1. orthorhombic Ga$_6$Os$_6$Mn in Immm, orthorhombic, using the MnFe$_6$Ga$_6$ cell parameters: DFT-PBEsol total magnetic moment per atom 0.28 μB per atom
2. tetragonal In$_3$Ni$_2$Mn in P4/mmm, tetragonal, pressure: 4.5 GPa: DFT-r2SCAN total magnetic moment per atom 0.00 μB per atom
3. orthorhombic Ni$_4$Pt$_3$Co in Imm2, orthorhombic, biaxial ε$_∥$ = +1%, (100) plane: DFT-PBEsol total magnetic moment per atom 0.72 μB per atom
4. tetragonal Fe$_4$PdPt$_3$ in P4mm, tetragonal: HLE17 total magnetic moment per atom 1.67 μB per atom
5. orthorhombic CuFeSi in Cmcm, orthorhombic: DFT-r2SCAN total magnetic moment per atom 0.00 μB per atom
6. CsRb3Gd4Se8 in R-3m: DFT-HSE06 total magnetic moment per atom 1.75 μB per atom
7. trigonal In$_2$CuNi$_3$ in P3m1, trigonal, using the Au$_3$CuIn$_2$ cell parameters: optB88-vdW (remark: doubtful: a control may not isolate what it is meant to, or may not be quite as described) total magnetic moment per atom 0.00 μB per atom
8. monoclinic Fe$_2$BaAs$_4$O$_{14}$ in C2/c, monoclinic, using the BaFe$_2$P$_4$O$_{14}$ cell parameters: DFT-PBEsol total magnetic moment per atom 0.48 μB per atom
9. trigonal VSnTiS$_6$ in P-31c, trigonal: DFT-HSE06 total magnetic moment per atom 0.11 μB per atom
10. hexagonal PdCo$_4$Fe in P6/mmm, hexagonal: DFT-HSE06 total magnetic moment per atom 1.86 μB per atom
11. tetragonal Ni$_4$PtFeMn$_4$ in P4mm, tetragonal: HISS total magnetic moment per atom 2.34 μB per atom
12. trigonal VHfSe$_2$Te$_2$ in P-3m1, trigonal: DFT (LDA) total magnetic moment per atom 0.20 μB per atom
13. cubic Pd$_3$NiFe$_{12}$ in Pm-3m, cubic, using the Fe$_{12}$Co$_3$Ni cell parameters: SOGGA total magnetic moment per atom 2.03 μB per atom
14. monoclinic OsSe$_2$Br$_{12}$ in C2/m, monoclinic: r²SCAN+rVV10 total magnetic moment per atom 0.13 μB per atom
15. hexagonal SnPdGd in P-62m, hexagonal: DFT (LDA) total magnetic moment per atom 2.40 μB per atom
16. Sc3CoPt2 in P4/mmm, at 8 GPa: DFT-PBEsol (remark: doubtful) total magnetic moment per atom 0.05 μB per atom